ZB GaAs, Vac(As)–Be(Ga) center, charge +1, spin 1/2, about Cs symmetry, nucleus: As with 4 Ga at 2.45 to 2.46 Å, 6.19 Å from the atom with the most spin by r2SCAN on HSE06 geometries (remark: this charge is never the stable one; the isotropic part lacks core polarization; in a test radical the isotropic part was over 25% off the all-electron value) => isotropic hyperfine coupling to arsenic-75 30.0 MHz, ⁷⁵As anisotropic hyperfine constant b (A∥ = a + 2b) 4.79 MHz